Computed values

[ωB97X-D3(BJ)] gaseous tBuSH⁻, doublet, in loosely held pieces, anion of: tert-butanethiol (remark: the ion is at best metastable): zero-point vibrational energy (ZPVE) = 3.396 eV
[PBEsol + Boltzmann transport with electron-phonon scattering] sudburyite (PdSb) in P63/mmc (remark: the same calculation in r2SCAN missed its lab check): ρa(295 K), phonon-limited = 13.6 micro-ohm cm, ρph along the c axis at 295 K = 15.6 micro-ohm cm, phonon-limited electrical resistivity at 295 K from the direction-averaged conductivity = 14.2 micro-ohm cm, λ_mfp at 295 K, from ρλ/ρe-ph = 7.09 nm
[r2SCAN on r2SCAN+rVV10 geometries] a vacancy of O at the 180° domain wall on (100) in polar orthorhombic (Pca21) HfO2, with the tetragonal pattern kept and the polar layers in register, charge 0, defect at (0.25, 0.75, 0.25) of the non-polar parent's cell, 3-fold O site, one defect per 51 Å² of wall (remark: not checked against measurements; the fixed cell favours places midway through a step): defect–domain-wall binding energy (positive = attractive) = 0.109 eV
[RPBE on rescaled r2SCAN geometries] cubic Al in No. 225, brittle cleavage along a (111) sheet of Pd solutes occupying Al lattice sites, Pd areal density 3.63 nm⁻², i.e. 1 per 4 in-plane primitive cells, uncharged cell, interlayer spacing 2.30 Å at the cut (remark: not checked against measurements): W_sep(with Pd) − W_sep(pure) per Pd atom for rigid cleavage = 0.02 eV, ideal cleavage strength (rigid separation, estimated at the opening where the r2SCAN stress peaks) = 11.3 GPa, relative change in cohesive strength vs. the pure crystal (estimated at the r2SCAN peak-stress separation) = 4.4 %
[r2SCAN+rVV10] beta-Si3N4 (0001) with 6.0 OH and 6.0 NH groups per nm², reaction Ru(tmm)(CO)3 → Ru(tmm)(CO)2* + CO (Ru(tmm)(CO)3 = tricarbonyl(trimethylenemethane)ruthenium) at a full inhibitor layer of (dimethylamino)trimethylsilane (bound by SiMe3(NMe2) + H* → SiC3H9* + C2H7N; 2.0 per nm²), slab cell with a surface area of 1.50 nm² (remark: an unconfirmed saddle; the slab has a lower form): reacting Ru···O separation at the transition state = 2.75 Å, reacting Ru···C separation at the transition state = 3.30 Å
[HSE06 on r2SCAN+rVV10 geometries] P42/nmc tetragonal ZrO2, Co on 3.12% of cation sites, compensating O vacancies on 1.56% of O sites, unstressed, disorder represented by a single Zr31CoO63 quasirandom cell (remark: not checked against measurements): highest occupied level relative to that of the polar Pca2_1 phase, aligned at the anions = 0.08 eV, E_CBM − E_CBM(polar Pca21 phase), aligned at the anions = 0.37 eV
[RPBE//rev-vdW-DF2] elementary step Ta(NH3)Br5* → Ta(NH3)Br4* + Br* on the N-terminated (10-11) surface of ε-phase TaN (remark: the saddle is mainly another motion than the bond's breaking; the top lies below the separated reactants or products): activation barrier relative to the adsorbed reactant = -0.12 eV
[PBEsol ΔSCF on r2SCAN+rVV10 geometries] NH2/NH3-terminated AlN(0001) (3:1, one adsorbate on each top Al atom), Al atom (bonded to 2 C and Cl, and to N of the surface) of intact adsorbed AlMe2Cl, coverage = 1.00/nm2 (remark: not checked against measurements; the slab has an unscreened polarization field): Al 2p3/2 binding energy shift relative to Al bonded to 2 C and Cl in gas-phase AlMe2Cl = -3.38 eV
[PBEsol on r2SCAN geometries] trigonal Ta2C in No. 164, Ru_{Ta}, rich conditions defined by equilibrium with the elemental solids or by vacancy formation energies falling to zero, other intermetallic or compound phases disregarded (remark: not checked against measurements): E_sol(Ru), Ta-rich, μ_Ru = E_bulk(Ru) = 1.59 eV, E_sol(Ru), C-rich, μ_Ru = E_bulk(Ru) = 0.59 eV
[r2SCAN+rVV10] single Rh atom on unsupported pristine monolayer hexagonal BN at 4% equibiaxial tensile strain, as adsorbed: Bader charge on the Rh atom = 0.14 e, Hirshfeld atomic spin moment, Rh = 0.93 μ_B, total magnetisation = 1 μ_B, closest Rh–N distance = 2.10 Å, closest Rh–B distance = 2.23 Å
[r2SCAN meta-GGA] cubic Cu in No. 225, He_{i}, other low-energy He position, CN = 6 (Cu), 1.79 Å to the nearest regular Cu lattice site: He vibrational energy ħω (lowest of three modes, frozen host lattice) = 48 meV, He LVM energy (middle of 3 modes, fixed host) = 48 meV, highest of the three localised-mode energies of helium (frozen host) = 48 meV
[r2SCAN meta-GGA] fluorine substituting for oxygen in amorphous indium zinc oxide with In:Zn = 1:5, EF = EC, relative to ½F2 and ½O2, O site with Zn neighbors at 1.94, 1.94, 2.03 and 2.14 Å in the pristine host (remark: a learned potential made the glass; not checked against measurements; one site in one model; in a larger cell the conduction band may take its electrons): energy required to form the defect in charge state -1 = 0.27 eV
[r2SCAN meta-GGA] P42/nmc tetragonal HfO2, Gd on 6.25% of cation sites, compensating O vacancies on 1.56% of O sites, unstressed, disorder represented by a single Hf30Gd2O63 quasirandom cell (remark: the same calculation in r2SCAN+rVV10 missed its lab check; the tetragonal cell is distorted, and is tetragonal only on average; the cell is held, and may deform if free; functionals disagree widely): mean static dielectric constant at fixed strain = 28.5, minimum principal value of the static relative permittivity tensor at fixed strain = 22.0, intermediate principal static κ at fixed strain = 30.0, highest principal static relative permittivity at constant strain = 33.6
[ωB97M(2)//PBE0-D3(BJ)] gas-phase reaction GeCl3(NEtMe) → GeCl3(NHMe) + C2H4 (remark: not checked against measurements): Δ‡H at 298 K (one step) = 300.8 kJ mol⁻¹
[RPBE-D3//r2SCAN+rVV10] AlMe2Cl adsorbed on bare amorphous InGaZnO4, coverage 0.86 per nm², reacted: split into AlCH3Cl (on O) and CH3 (on O), 1 Al-C bond opened (remark: not checked against measurements; one small patch, and a learned potential made the glass; counts from the monomer, though the vapour can be largely dimers; other products may be lower): ΔE_ads, reactive, from the gas phase (exothermic < 0) = -3.46 eV
[r2SCAN+rVV10] Br-covered Si(001)-2×1, neutral As atom on Si's site, 2.36 nm² cell (remark: this method missed its lab check): sixth-layer segregation energy, referenced to the ninth layer, negative if favourable = 0.01 eV, segregation energy from the ninth atomic layer to the top atomic layer, with that site's Br gone to the gas as ½ Br2 (negative if favourable) = 0.42 eV